Simulation summary

Q: What does optB88-vdW//rev-vdW-DF2 give for RuCp2 adsorbed on Ru(10-15) precovered with 8.9 NH per nm² (1.69 nm² cell) (remark: the same calculation in rev-vdW-DF2 missed its lab check on clean surfaces)?
A: The adsorption energy (negative if bound) is -1.03 eV.

Q: What does r²SCAN+rVV10 give for a wurtzite ZnO(0001) capacitor with shorted IrAl(110) electrodes (8 cation planes thick, CsCl-type IrAl strained to fit the film, abrupt single-domain model, planes counted from the interface that the polarization points away from) (remark: not checked against measurements; the electrode is strained by up to 6.5%; an electrode reconstructed)?
A: The out-of-plane polar cation-anion offset in cation plane 1 is 0.59 Å, the out-of-plane polar cation-anion offset in cation plane 2 is 0.63 Å, the out-of-plane polar cation-anion offset in cation plane 3 is 0.63 Å, the out-of-plane polar cation-anion offset in cation plane 4 is 0.63 Å, the out-of-plane polar cation-anion offset in cation plane 5 is 0.63 Å and the out-of-plane polar cation-anion offset in cation plane 6 is 0.63 Å.

Task: estimate the DFT-PBEsol result for a single Mn adatom on β-Si3N4(10-10) with 4.5 NH2 and 4.5 NH per nm² (unreacted with the surface) (remark: the same calculation in r2SCAN+rVV10 missed its lab check).
Answer: binding energy against the free atom (positive if bound) 0.68 eV

Q: What does DFT-r2SCAN give for a Ga atom (bonded to 5 O; 3.51 Å from the defect) at an O vacancy (charge +2; the missing O was bonded to 2 Ga and 1 Zn; nearest metals Ga at 1.8 Å, Zn at 1.9 Å, Ga at 2.7 Å, Ga at 2.7 Å and Ga at 3.4 Å) in amorphous In-Ga-Zn oxide (In:Ga:Zn = 2:1:1) (remark: not checked against measurements; a learned potential made the glass; without the cell's charged background, about 0.2 eV higher per unit of positive charge; with the core hole its sign may differ)?
A: The initial-state Ga 1s binding-energy shift (relative to its element's mean in the defect-free film) is 0.11 eV and the initial-state Ga 1s binding-energy shift (relative to the same atom without the defect) is -0.03 eV.